| Formula | Space group | Case | Functional | Remark | Formation energy [eV/atom] | experiment |
|---|---|---|---|---|---|---|
| AsBa2Br | #166 | - | rSCAN | - | -1.92 | - |
| Al2Mg2S3Te2 | #164 | - | r2SCAN+D3(BJ) | - | -1.19 | - |
| MgSn2Bi2 intermetallic | #166 | - | OFR2 | - | -0.01 | - |
| In4SSbTe3 | #8 | - | HSE06 | doubtful: it includes the strain energy of another functional's geometry | -0.31 | - |
| MoO5P | #15 | - | r2SCAN | - | -2.26 | - |
| calcium carbide (CaC2) | #136 | - | PBEsol | - | 0.12 | CaC2 (C11, I4/mmm): formation enthalpy -59.8 kJ/mol (298 K) |
| calcium scandium oxide (Ca2Sc3O6) | #12 | - | MACE-MPA-0 (machine-learned potential) | - | -3.36 | - |
| VBr3 | C2/m | spins ferromagnetic | rVV10 | - | -1.18 | VBr3 (R-3): formation enthalpy -433.5 kJ/mol, or -1.123 eV/atom (298 K) |